Computed values

When a Zn atom (neighbours O at 1.89, 1.93 and 2.14 Å; H at 1.67 Å; nearest metal Zn at 2.80 Å; 1.67 Å from the defect) at an O vacancy holding one H (charge -1; as H on metal; the missing O was bonded to 1 In and 2 Zn; nearest metals Zn at 1.2 Å, In at 1.9 Å, Zn at 2.1 Å, Ga at 3.1 Å and Zn at 3.7 Å) in amorphous InGaZnO4 of low density (5.53 g/cm³) is calculated with LAK ΔSCF on r²SCAN geometries (remark: not checked against measurements; a learned potential made the glass; metals trap two of the electrons, and in HSE06 such forms are almost never as stable as charge +1; includes a lasting rearrangement of the glass; without the cell's charged background, about 0.2 eV higher per unit of positive charge), the Zn 2p XPS binding energy shift vs. the mean over Zn atoms in the defect-free film is 0.12 eV.